* orthorhombic Ru$_6$Ta$_5$W (Immm): HSE06 density of states N(E) averaged over approximately E$_F$ ± 0.4 eV 0.397 states/eV per atom
* rhombohedral C$_4$NbTa$_2$V (R-3m): r2SCAN density of states N(E) averaged over approximately E$_F$ ± 0.4 eV 0.376 states/eV per atom
* orthorhombic MgPtSc (Pnma): r2SCAN density of states N(E) averaged over approximately E$_F$ ± 0.4 eV 0.576 states/eV per atom
* cubic AlFe$_2$Ga (Fm-3m): HISS (remark: doubtful: the run may have ended in a false, metastable or unconverged electronic or spin state) density of states N(E) averaged over approximately E$_F$ ± 0.4 eV 0.631 states/eV per atom, electron spin polarization in an energy window around E$_F$ -77.49 %, maximum spin magnetic moment on a single atom 2.818 Bohr magnetons
* Pd3Ni (I4/mmm), Co substituting for Ni, 1 in 8: mTASK density of states N(E) averaged over approximately E$_F$ ± 0.4 eV 1.000 states/eV per atom, electron spin polarization in an energy window around E$_F$ -60.84 %, total magnetization of the cell 16.61 Bohr magnetons, maximum spin magnetic moment on a single atom 2.410 Bohr magnetons
* tetragonal Al$_4$InSr$_2$Zn$_3$ (P-4m2): BEEF-vdW density of states N(E) averaged over approximately E$_F$ ± 0.4 eV 0.330 states/eV per atom
* PdPt9Al6 (Pm), far pair: PBEsol density of states N(E) averaged over approximately E$_F$ ± 0.4 eV 0.292 states/eV per atom, pair interaction energy E$_{int}$ (negative values indicate attraction) -0.020 eV
* orthorhombic Ag$_2$LiMgSc$_4$ (Amm2): PBEsol density of states N(E) averaged over approximately E$_F$ ± 0.4 eV 1.079 states/eV per atom
* tetragonal Al$_5$NbTi$_2$ (I4/mmm), Zn$_{Al}$ defect (next to 8 Al and 4 Nb), on 1 of 25 sublattice sites: r2SCAN density of states N(E) averaged over approximately E$_F$ ± 0.4 eV 0.536 states/eV per atom
* cubic AuGaZr$_6$ (Pm-3), Al$_{Ga}$ defect, on 1 of 4 sublattice sites: HSE06 density of states N(E) averaged over approximately E$_F$ ± 0.4 eV 0.700 states/eV per atom
* tetragonal Te$_4$Ti (P4/mcc): PBEsol+SOC density of states N(E) averaged over approximately E$_F$ ± 0.4 eV 0.340 states/eV per atom
* trigonal AlAu (P-31m), Tl$_{Al}$ defect, on 1 of 18 sublattice sites: r2SCAN+SOC density of states N(E) averaged over approximately E$_F$ ± 0.4 eV 0.204 states/eV per atom
* cubic Ag$_5$La (F-43m), V$_{La}^{0}$ defect, supercell size: 24 atoms: HSE06 density of states N(E) averaged over approximately E$_F$ ± 0.4 eV 0.421 states/eV per atom
* triclinic As$_3$S$_2$SbSc$_6$ (P-1), As$_{Sc}^{0}$ defect (next to 3 As and 3 S), supercell size: 36 atoms: r2SCAN+SOC density of states N(E) averaged over approximately E$_F$ ± 0.4 eV 0.328 states/eV per atom
* Pd2Te2SeS, Br substituting for Se in a sheet, 1 in 4: r2SCAN density of states N(E) averaged over approximately E$_F$ ± 0.4 eV 0.426 states/eV per atom
* rhombohedral Ge$_3$Se$_4$TeY$_8$ (R-3m), Br$_{Se}$ defect (site 1 of 2), on 1 of 8 sublattice sites: r2SCAN density of states N(E) averaged over approximately E$_F$ ± 0.4 eV 0.279 states/eV per atom
* rhombohedral AsHf (R3m): optB88-vdW density of states N(E) averaged over approximately E$_F$ ± 0.4 eV 0.286 states/eV per atom
* rhombohedral Co$_3$Ga$_4$ (R-3m): r2SCAN density of states N(E) averaged over approximately E$_F$ ± 0.4 eV 0.689 states/eV per atom
* rhombohedral Ti$_5$V$_8$ (R-3m), O$_{i}^{0}$ defect, supercell size: 52 atoms: MS0 density of states N(E) averaged over approximately E$_F$ ± 0.4 eV 1.397 states/eV per atom
* IrCoCu2Al6 (P3m1), Ni substituting for Cu (next to 8 Al and 3 Co), 25% Ni: BLYP density of states N(E) averaged over approximately E$_F$ ± 0.4 eV 0.341 states/eV per atom
* orthorhombic AlCrO$_2$Zr$_6$ (Amm2): WC density of states N(E) averaged over approximately E$_F$ ± 0.4 eV 0.751 states/eV per atom
* tetragonal AgAu$_7$Ga$_2$Sb$_2$ (I4/mmm), V$_{Sb}^{0}$ defect, supercell size: 24 atoms: HSE06 density of states N(E) averaged over approximately E$_F$ ± 0.4 eV 0.314 states/eV per atom
* Ti2V2CN3 (R-3m): MS-B86bl density of states N(E) averaged over approximately E$_F$ ± 0.4 eV 0.563 states/eV per atom
* trigonal CoRh (P3m1), Ag$_{Rh}$ defect (site 5 of 7), doped with 4.76% silver: PBEsol density of states N(E) averaged over approximately E$_F$ ± 0.4 eV 1.266 states/eV per atom, electron spin polarization in an energy window around E$_F$ -14.26 %, total magnetization of the cell 40.83 Bohr magnetons, maximum spin magnetic moment on a single atom 1.893 Bohr magnetons